We ran HSE on BaSrCrTaO6 in F-43m (at 4 GPa) (remark: not the ground state) and found that its calculated VBM–CBM gap is 3.67 eV.
When VIrPd in P63/mmc (on the lattice of VIrCo) is calculated with SevenNet-0 (machine-learned potential) (remark: without LO-TO splitting), the maximum zone-center phonon frequency (no LO-TO splitting) is 292 cm-1.
We ran RPA@r2SCAN on LiMoTiZr in F-43m, cubic and found that its formation energy is 0.15 eV/atom.
We ran LDA on Ta2Si3C5 in P3m1, trigonal (remark: doubtful: it includes the strain energy of another functional's geometry) and found that its formation energy is 0.05 eV/atom.
We ran GW (G₀W₀@HSE06) on HfCaK2S4 in P2/m, monoclinic and found that its calculated VBM–CBM gap is 2.98 eV.
We ran r²SCAN on Sr2ScSbO6 in I4/m and found that its minimum optical phonon frequency ω_min at the Γ point (imaginary modes negative) is -47.41 cm-1, its ⟨ε_∞⟩ is 3.893, its direction-averaged n(0) is 1.973 and its optical anisotropy Δn (n_e − n_o) is 0.020.
We ran r²SCAN on BiCd2Ag3O6 in C2/m, monoclinic (-2% biaxial strain in the (010) plane) (remark: without LO-TO splitting) and found that its maximum zone-center phonon frequency (no LO-TO splitting) is 610 cm-1.
When AlGaSbBi in I212121 is calculated with HSE, the reciprocal of the direction-averaged inverse hole effective mass is 0.058 mₑ, the highest Γ-point phonon frequency of the simulation cell is 306.8 cm-1 and the mixing enthalpy with respect to P-4m2 Ga2SbBi and P-4m2 Al2SbBi is 3.851 meV per atom.
When NbCo5 in P-62m is calculated with r²SCAN (remark: doubtful), the c44 is 70.55 GPa, the isotropic Poisson ratio (VRH) is 0.345, the longitudinal sound speed in the polycrystalline material is 5.685 km/s, the transverse elastic wave velocity in the polycrystal is 2.765 km/s and the elastic Debye temperature θ_D is 407.7 K.
When PdCo3C in Pm-3m, cubic is calculated with N12, the minimum optical phonon frequency ω_min at the Γ point (imaginary modes negative) is 18.97 cm-1.
When ScAg2In in Fm-3m is calculated with GGA-PBEsol, the average DOS within approximately ±0.2 eV of the Fermi level is 0.390 states/eV per atom, the avg. Fermi velocity v_F is 6.210 10⁵ m/s, the intraband plasma frequency ω_p (isotropic average) is 4.668 eV and the orientationally averaged ρλ figure of merit is 14.55 10⁻¹⁶ Ω m².
We ran LDA on InCuTeS in Cc, monoclinic and found that its mean atomic volume is 23.9 Å^3/atom.
When NiCu2Sn4 in C2/m (-1% uniaxial strain along [001]) is calculated with PET-OMat-S (machine-learned potential), the mean atomic volume is 19.4 Å^3/atom.
When Zr5Sc in P-62m, hexagonal is calculated with GGA-PBEsol (remark: without LO-TO splitting), the maximum zone-center phonon frequency (no LO-TO splitting) is 219 cm-1.
When SnHgAg2Te4 in I-42m, tetragonal is calculated with r2SCAN50, the mean atomic volume is 33.2 Å^3/atom.
When NaC2Se2 in C2/m, monoclinic is calculated with r²SCAN (remark: doubtful), the average electron effective mass is 1.84 mₑ.
We ran r²SCAN on MgNi2Nb in P4/mmm, tetragonal and found that its average DOS within approximately ±0.2 eV of the Fermi level is 0.587 states/eV per atom, its avg. Fermi velocity v_F is 3.809 10⁵ m/s, its intraband plasma frequency ω_p (isotropic average) is 4.445 eV, its unscreened plasma energy in the basal plane is 4.588 eV, its bare c-axis plasma frequency ω_p,c is 4.144 eV and its orientationally averaged ρλ figure of merit is 12.63 10⁻¹⁶ Ω m².
When Mg2SiGeAs4 in I-4, tetragonal is calculated with GGA-PBEsol, the mean atomic volume is 23.9 Å^3/atom.
We ran HSE on ZnCaGe2 in R-3m, rhombohedral and found that its average DOS within approximately ±0.2 eV of the Fermi level is 0.414 states/eV per atom.
When AlCuTa in P4/nmm, tetragonal is calculated with r²SCAN, the average DOS within approximately ±0.2 eV of the Fermi level is 0.495 states/eV per atom, the intraband plasma frequency ω_p (isotropic average) is 4.625 eV, the unscreened plasma energy in the basal plane is 5.236 eV, the bare c-axis plasma frequency ω_p,c is 3.060 eV, the orientationally averaged ρλ figure of merit is 12.17 10⁻¹⁶ Ω m² and the product of resistivity and electron mean free path in the ab plane is 9.640 10⁻¹⁶ Ω m².
We ran GGA-PBEsol on TiZnCu2S2Se2 in Fmm2, orthorhombic and found that its minimum optical phonon frequency ω_min at the Γ point (imaginary modes negative) is 56.23 cm-1.
We ran evGW0@r2SCAN on Ga12Ru3Fe in Amm2, orthorhombic (+1.2% biaxial strain in the (001) plane) and found that its calculated VBM–CBM gap is 0.38 eV.
We ran SCAN+rVV10 on RhCdTlCl6 in P312, trigonal (+1% biaxial strain in the (10-10) plane, other dimensions held) and found that its calculated smallest direct gap is 2.266 eV.
When BeMgSe2 in Cm, monoclinic is calculated with vdW-DF3-opt1, the reciprocal of the direction-averaged inverse hole effective mass is 0.476 mₑ.
We ran LDA on Ag5Mg in F-43m, cubic and found that its average DOS within approximately ±0.2 eV of the Fermi level is 0.360 states/eV per atom.
When Zn3Hg2STe4 in R3m, rhombohedral is calculated with HISS, the average electron effective mass is 0.10 mₑ.
When ZnCa3O4 in Pm-3m, cubic is calculated with LDA, the transverse elastic wave velocity in the polycrystal is 4.506 km/s and the elastic Debye temperature θ_D is 645.7 K.
We ran r2SCAN+D3(BJ) on TiClI3 in P63mc and found that its mean atomic volume is 41.5 Å^3/atom.
We ran r2SCAN+rVV10 on WZnS4 in C2/c, monoclinic and found that its mean atomic volume is 21.7 Å^3/atom.
When GaZnLa in P4/nmm, tetragonal is calculated with HSE, the minimum optical phonon frequency ω_min at the Γ point (imaginary modes negative) is 87.64 cm-1.
We ran GGA-PBEsol on VNbSc2O7 in Cm, monoclinic and found that its mean atomic volume is 13.2 Å^3/atom.
When Al4GaSb5 in Imm2, orthorhombic is calculated with DD-r2SCANH, the calculated smallest direct gap is 1.914 eV. When Al0.8Ga0.2Sb (alloy, F-43m) is measured, the band gap is 1.49 eV (300 K, cast ingot, p-type 8.6e17 to 2.8e18 cm-3, optical).